| formula | space group | system | functional | result |
|---|---|---|---|---|
| WMo3N2 | C2/m, No. 12 | -1% biaxial strain in the (010) plane | LDA | mean density of states in a window of roughly ±0.4 eV centred on EF 0.560 states/eV per atom; ΔE vs. the undeformed cell 4.923 meV atom⁻¹; mean in-plane normal stress in the tension-positive convention -6.583 GPa |
| TaTiRu2Rh2Co2 | Pmmm, No. 47 | -2.4% biaxial strain in the (001) plane | PET-OMAD-S (machine-learned potential) | volume 12.8 A^3/atom |